Calculated properties

Compound	Space group	System	Functional	Remark	Result
amorphous In-Ga-Zn oxide (In:Ga:Zn = 4:1:1)	-	O atom (bonded to 2 In and 1 Ga; 3.72 Å from the defect) at an O vacancy holding two H (charge +2; as one H on metal and a hydroxyl; the missing O was bonded to 3 In; nearest metals In at 2.1 Å, In at 2.1 Å, In at 2.2 Å, In at 3.0 Å and In at 3.5 Å)	LAK on r2SCAN geometries	such values missed their lab check; a learned potential made the glass; the structure isn't a minimum in HSE06	¹⁷O quadrupole coupling constant (C_Q) 4.50 MHz
sapphire (alumina)	-	C-Zr pair (C_Al–Zr_Al), charge -1, spin 1/2, about C1 symmetry, nucleus: Al with 6 O at 1.81 to 1.97 Å, 2.68 Å from the atom with the most spin	HSE06	this charge is never the stable one	²⁷Al C_Q -2.91 MHz; η 0.43; net unpaired spin inside the atomic Voronoi polyhedron 0.013 electrons; site-projected net spin of s character (PAW sphere) 0.006 electrons; net p-electron spin within the atom's projector augmented-wave sphere 0.005 electrons; N_d↑ − N_d↓ in the atom's PAW sphere 0.002 electrons
acac dissociation from adsorbed Rh(acac)(CO)2 into Rh(CO)2* + acac* on Al-precovered Rh(211) (5.6 Al/nm²)	-	1.78 nm² cell, acac: acetylacetonate	rev-vdW-DF2	this method missed its lab check on clean surfaces' barriers; the barrier may be too high, as the path starts above the reactants' lowest state; the clean surface's value is doubtful; further bonds break past the saddle	change in apparent activation energy relative to the clean surface, both measured from the gas phase 0.03 eV
bixbyite indium oxide	No. 206	Ti-Zn pair (Ti_In–Zn_In), charge +1, spin 1/2, on the In site with 6 O at a mean 2.19 Å and the In site with 6 O at a mean 2.19 Å, about C1 symmetry, nucleus: In with 6 O at 2.12 to 2.29 Å, 4.79 Å from the atom with the most spin	HSE06	a lower, rearranged state exists; the isotropic part lacks core polarization	Fermi contact hyperfine parameter a of ¹¹⁵In -43.2 MHz; ¹¹⁵In dipolar hyperfine coupling T (A∥ = A_iso + 2T) 1.51 MHz
interstitial O in amorphous Ga-Zn oxide (Ga:Zn = 5:1)	-	at a site where it rests at charge 0 as a peroxide ion, with O bonded to Ga at 1.98 Å, Zn at 2.02 Å, and O bonded to Ga at 1.89 Å, Zn at 2.06 Å	DD-PBE0	a learned potential made the glass; not checked against measurements, and a related check on crystals missed; a single hole may be bound too weakly; one site in one model; includes a lasting rearrangement of the glass	defect correlation energy U_eff -0.90 eV
monoclinic ZrO2	P21/c	Mg on Zr's site next to N on O's site, charge 0, spin 1/2, on the O site with 3 Zr at a mean 2.09 Å, about C1 symmetry, nucleus: O with 1 N at 1.37 Å, 1 Mg at 2.16 Å and 1 Zr at 2.22 Å, 1.37 Å from the atom with the most spin	DD-PBE0 on HSE06 geometries	-	isotropic hyperfine interaction with the oxygen-17 nucleus -16.9 MHz; ¹⁷O anisotropic HFCC A_aniso (A∥ = A_iso + 2A_aniso) -33.8 MHz; nuclear quadrupole coupling constant of ¹⁷O -12.1 MHz; net unpaired spin inside the atomic Voronoi polyhedron 0.187 electrons
InN (P63mc) with Te on 2.78% of the N sites (8.9×10²⁰ cm⁻³)	-	periodic array of neutral dopants, at the undoped r2SCAN lattice, no spin-orbit coupling	TASK on r2SCAN geometries	the same calculation in HSE06 missed its lab check	Fermi level position with respect to the valence band edge (E_F − E_v) 2.060 eV; doping-induced increase in optical bandgap 1.638 eV; electron optical effective mass 0.392 m_0; bare plasma frequency ω_p 1.77 eV
amorphous oxide of Ga and Zn in the atomic ratio 1:1	-	O atom (bonded to 2 Ga and 1 Zn; 3.09 Å from the defect) at an O vacancy (charge 0; the missing O was bonded to 3 Ga; nearest metals Ga at 1.5 Å, Ga at 1.9 Å, Ga at 2.1 Å, Zn at 3.2 Å and Zn at 3.6 Å)	r²SCAN	such values missed their lab check; a learned potential made the glass; includes a lasting rearrangement of the glass	¹⁷O quadrupole coupling constant (C_Q) 5.68 MHz; quadrupole asymmetry parameter η 0.81
the reaction AlCl3* → AlCl2* + Cl* on Al/Ni-terminated NiAl(110) precovered with 8.5 CO per nm²	-	0.94 nm² cell	harmonic transition-state theory on rev-vdW-DF2	this method missed its lab check on clean surfaces' barriers; the barrier may be too high, as the path starts above the reactants' lowest state; the saddle has no imaginary mode on a rigid slab; may be too fast, as any rise to the separated fragments isn't counted	base-10 logarithm of the forward reaction rate constant in s⁻¹ at 200 °C 7.3; base-10 logarithm of the forward reaction rate constant in s⁻¹ at 300 °C 8.2; base-10 logarithm of the forward reaction rate constant in s⁻¹ at 400 °C 8.8
the transition state of the gas-phase ligand exchange Ti(C2H5)Cl3 + Zn(C2H5)2 → Ti(C2H5)2Cl2 + Zn(C2H5)Cl	-	singlet path	ωB97X-D3(BJ)	-	absolute value of the imaginary frequency 27 cm-1; internuclear distance R(Ti–Zn) of the additional bond between the two reactant fragments 2.80 angstrom; Mayer bond order for the additional inter-reactant Ti-Zn bond 0.17; Hirshfeld charge of the first reactant fragment -0.15 e
gas-phase oxidative addition Rh(EtCp)(CO) + HI → RhH(EtCp)I(CO)	-	-	r2SCAN-D4//ωB97X-D3(BJ)	the same calculation in ωB97M-V missed its lab check on transition metals' reaction enthalpies	ΔH_r(T = 298 K) -230.0 kJ mol⁻¹
Ru	P63/mmc	Si-N pair (Si on Ru's site and interstitial N), 96-site supercell, 1.71 Å apart, sharing no host neighbours, N beside 4 Ru	r²SCAN	-	relaxation volume change ΔV_rel on pairing -1.1 Å^3; largest displacement among the host lattice atoms 0.13 angstrom; net Bader charge of silicon 1.28 e; d_min(Si-Ru) 2.32 angstrom; offset Δr(Si) from the lattice site 0.48 angstrom; net Bader charge of nitrogen -1.46 e
clean Al(111)	-	O atom (bonded to 3 Al of the surface) of reacted Mo(CO)6 (split into C6MoO5 (on Al) and O (on Al)), surface concentration Γ = 0.91 nm⁻²	r2SCAN+rVV10	other products may be lower	shortest O–Al bond length to the surface 1.81 angstrom; longest adsorbate–surface O–Al bond 1.83 angstrom; height relative to the topmost heavy atom of the surface before adsorption 0.8 angstrom
gallium nitride	No. 186	primary N recoil, wurtzite, PKA bonded to 4 Ga, 192-atom supercell at 0 K, recoil direction [0.11 0.08 -0.19 -1], 10° from the direction to a bonded neighbor, impact parameter 0.3 Å with the Ga atom 1.9 Å ahead	r2SCAN molecular dynamics	not checked against measurements	TDE for any surviving defect 31.1 eV; threshold displacement energy for Frenkel pair formation (not necessarily involving the struck atom) 31.1 eV
clean m-HfO2(001)	-	surface Hf atom (bonded to 5 O and H, and to C of the adsorbate; 0.8 Å below the adsorbate-free surface's top heavy atom) beside intact adsorbed AlEt3, surface concentration Γ = 0.95 nm⁻²	r2SCAN+rVV10	the surface is metastable, as it has a lower form; at best metastable, as a reacted form is lower	min. Hf-O bond distance 1.98 angstrom; maximum bond distance r_max(Hf–O) 2.43 angstrom; Hf–H bond length 2.32 angstrom; Hf–C(ads) bond length 2.48 angstrom
Al vacancy near the heterointerface of Al0.5Ga0.5N grown pseudomorphically on GaN(0001)	-	3.5 Å deep in Al0.5Ga0.5N, from interface 2 (N-polar (000-1) GaN against Al0.5Ga0.5N), 4-fold N coordinated	r²SCAN	one site in one model; a metastable level in HSE06; the defect moves or rebonds away from this site; not converged with the cell's size; the same calculation in HSE06 missed its lab check	+3/+2 trap level above the GaN valence band edge 0.32 eV
ditungsten nitride	No. 141	interstitial Au (Au_i) diffusion	r²SCAN	-	net Bader charge of the Au atom in the transition state -0.85 e; Au magnetic moment at the saddle point 0 μ_B; V_rel (saddle point) 31.5 Å^3; shortest Au–N separation in the transition-state geometry 2.38 angstrom; shortest Au–W separation in the transition-state geometry 2.40 angstrom
a-In–Ga–Zn–O with cation ratio In:Ga:Zn = 10:1:1	-	O atom (of those within 4 Å) whose 1s level changes most at an O vacancy (charge 0)	r2SCAN ΔSCF	not checked against measurements; a learned potential made the glass; some sites may ionize in a larger cell; some sites aren't minima in HSE06; some sites include a lasting rearrangement of the glass	avg. ΔBE(O 1s) (26 sites, vs. mean O BE of the defect-free film) 0.06 eV; shift in O 1s core-electron binding energy (ΔCEBE) from the O average of the film without defects, minimum of 26 sites -0.57 eV; O 1s core-level shift (CLS) from the mean O 1s BE of the defect-free film, maximum across 26 sites 0.66 eV; O 1s binding energy shift scatter (1σ, 26 sites) 0.36 eV; O 1s core-level binding energy shift relative to the O average in the defect-free film, averaged over the 4 sites bonded to 2 In and 1 Ga 0.20 eV; mean O 1s core-level binding-energy shift over the 6 sites bonded to 3 In (relative to the O mean in the defect-free film) -0.19 eV
tetragonal (P42/nmc) HfO2 with Se on 3.12% of the anion sites	-	stress-free, Hf32O62Se2 cell	r2SCAN+rVV10	this method missed its lab check; the tetragonal cell is distorted, and is tetragonal only on average	energy referenced to the polar Pca21 structure 45.3 meV per formula unit
cubic boron nitride	-	S-Si pair (S_N–Si_B), lowest-energy configuration for each charge state	r²SCAN	not checked against measurements	relaxation volume ΔV_rel of the 0 charge state 19.3 Å^3; lowest (most negative or least positive) strain derivative of the formation energy among defect orientations, (001) biaxial tension, q = 0 -819 meV/%; max. slope of formation energy vs. (001) biaxial tensile strain across orientational variants of the defect, charge 0 -584 meV/%; rate of change of the formation energy with uniaxial-stress tensile strain along [110], q = 0, lowest value over orientations -490 meV/%; highest slope of formation energy vs. tensile strain among defect orientations, uniaxial stress along [110], charge 0 -239 meV/%
Nb substituting for one Si atom at a depth of 2.3 Å in Mo/Si-terminated tetragonal MoSi2(110)	-	-	r2SCAN+rVV10 on rescaled rev-vdW-DF2 geometries	the same calculation in rev-vdW-DF2 missed its lab check on pure metals	substitution energy of Nb for Si relative to bulk Nb and bulk Si 1.93 eV; segregation energy E_seg with respect to the same type of site at a depth of 4.5 Å (negative if this site is favoured) -0.47 eV
silicon	No. 227	Hf_Si at the 90° Shockley partial, Burgers vector 1/6⟨112⟩, line along ⟨110⟩, glide plane (111), core structure: glide set, with the single-period reconstruction, one defect per 15.4 Å of line	r²SCAN	this method missed its lab check	E_b to the dislocation (q = 0, E_b > 0 attractive) 1.77 eV
reaction MoCp(CO)2(NO)* → Mo(cyclo[CCHCHCHCH])(CO)2(NO)* + H* on Mo(321) precovered with 10.8 O per nm²	-	surface cell area 1.67 nm²	optB88-vdW//rev-vdW-DF2	the same calculation in rev-vdW-DF2 missed its lab check on clean surfaces' barriers; the barrier may be too high, as the path starts above the reactants' lowest state	intrinsic activation energy of the surface step, from the adsorbed reactant 1.98 eV; transition-state energy relative to the gas-phase reactant -1.02 eV; change in apparent activation energy relative to the clean surface, both measured from the gas phase 3.73 eV
SiH3SiH2 adsorbed on Si-terminated CoSi2(111) with 2.7 Cp groups per nm² adsorbed beforehand	-	surface cell area 1.49 nm²	r2SCAN+rVV10//rev-vdW-DF2	the same calculation in rev-vdW-DF2 missed its lab check on clean surfaces; the layer rearranges into a higher form than its reference, and a lower one may exist; a bond is so stretched that an adsorbate may be little more than its pieces; the search may have missed a lower arrangement of the layer; the clean surface was searched harder than the layer; the clean surface's cell may differ in width	E_ads − E_ads(clean surface), positive if weaker 1.45 eV
H3PO4-mediated splitting of the Ti–O bond in the Ti(OSiH3)2(OH)-OSiH3 cluster model of titanium silicate in aqueous media	-	pathway with the entering group first bound to the metal, at 1 M etchant with 3 more explicit waters	PBE0-D3(BJ)/SMD//B3LYP-D4	this method missed its lab check; includes the metal's uptake of water; the metal may hold too few waters; forms with a further bridge, which can be much lower, were left out	G(reactant complex) − G(separated reactants) at 25 °C 4.0 kJ mol⁻¹; Gibbs free energy change at 25 °C from the separated reactants to transition state 1 (Ti-O bond-forming step) 24.9 kJ mol⁻¹; ΔG for forming the first intermediate, with the bond unbroken and a new non-water ligand on the metal, from the separate reactants at 25 °C -21.8 kJ mol⁻¹; relative free energy of the bond-intact second intermediate bearing a new non-aqua ligand on the metal (25 °C, sum of isolated reactants set to zero) -1.5 kJ mol⁻¹; product-complex free energy at 25 °C, referenced to the free reactants 3.9 kJ mol⁻¹
near-interface trivalent silicon (two Si back bonds, one O back bond), HfO2 on Si(001)	-	0.4 Å into the Si from interface 1, the upper (001) face of Si against HfO2, total charge 0, reaction: Si-F + H2O → Si-OH + HF	RPBE	one path at one site in one model; an end point may not be fully relaxed; not checked against measurements	energy difference between final and initial states, E_f − E_i 0.50 eV
amorphous GeSe2	-	reaction Ge-Se + HBr → Ge-Br + H-Se of one molecule with one Ge-Se bond, at one 2.36 Å bond picked as typical, with the attacked Ge bonded to 4 Se, and the leaving Se to 2 Ge at an angle of 102° to the bond	PBE0-D3(BJ) on r2SCAN+rVV10 geometries	a learned potential made the glass	calculated E_LUMO − E_HOMO at Γ for the starting cell without the molecule 2.59 eV; calculated Γ-point electronic gap of the cell in the initial state (molecule in place, not yet reacted) 2.40 eV; calculated Γ-point band gap of the cell at the transition state 2.01 eV; calculated zone-centre energy gap of the cell at the product geometry 2.62 eV
zinc-blende indium phosphide	-	Sn-vacancy pair (Sn_In–V_P), charge +1, spin 1/2, about Cs symmetry, nucleus: In with 4 P at 2.55 to 2.58 Å, 4.22 Å from the atom with the most spin, mean of 2 alike	DD-PBE0 on HSE06 geometries	this charge is never the stable one; the isotropic part lacks core polarization	Fermi contact hyperfine parameter a of ¹¹⁵In 85.3 MHz; ¹¹⁵In dipolar hyperfine coupling T (A∥ = A_iso + 2T) 5.19 MHz
O-deficient, Y-doped monoclinic Hf0.5Zr0.5O2 (P21/c), 12.5% of cation sites holding Y and 3.12% of O sites empty for charge neutrality	-	epitaxially strained to the (001) plane of the polar phase at 0% biaxial strain, in its own lowest-energy orientation, single Hf14Zr14Y4O62 SQS	r²SCAN	not checked against measurements	energy difference from the polar Pca2_1 film, E − E_film(Pca2_1) -21.0 meV per formula unit
gaseous InMe2(dmp)	-	name: (3-dimethylaminopropyl)dimethylindium (DADI)	binary-encounter-Bethe (BEB) theory on G0W0 levels//ωB97X-D3(BJ)	this method missed its lab check	total electron-impact ionization cross section at the peak 28.7 Å²
amorphous In-Ga-Zn oxide (In:Ga:Zn = 1:3:6)	-	O atom (bonded to 1 Ga and 2 Zn at 1.85 to 1.97 Å) (the higher in coupling of 2 such), defect-free, quenched sample 6	HSE06 on r2SCAN geometries	such values missed their lab check; a learned potential made the glass	¹⁷O quadrupole coupling constant (C_Q) 4.52 MHz
amorphous oxide of In and Ga in the atomic ratio 1:2	-	12 O atoms (those within 4 Å of the defect) at an O vacancy (charge +2; the missing O was bonded to 2 In and 2 Ga; nearest metals In at 2.0 Å, Ga at 2.3 Å, Ga at 2.4 Å, In at 2.5 Å and In at 3.5 Å)	r²SCAN	not checked against measurements; a learned potential made the glass; without the cell's charged background, about 0.2 eV higher per unit of positive charge	average initial-state O 1s BE shift vs. the same atoms in the defect-free cell 0.15 eV